Calculated properties

According to LDA, C10H8Br2F2N2Pd in P-1 (under 1 GPa pressure) (remark: doubtful) has a hole mass (harmonic mean over directions) of 2.401 m_e. At the WC level, tetragonal WO3 in P4/ncc (-0.75% uniaxial strain along [001]) (remark: doubtful) shows a hole mass (harmonic mean over directions) of 1.677 m_e. At the r²SCAN level, Ni3PtO6 in R3 (remark: not the ground state) shows a hole mass (harmonic mean over directions) of 0.912 m_e and a largest spin moment on one atom of 1.572 μB. At the TASK level, MgCd3Zn2S6 in P3m1 (on the lattice of MgCd3Zn2Se6) shows a hole mass (harmonic mean over directions) of 0.675 m_e.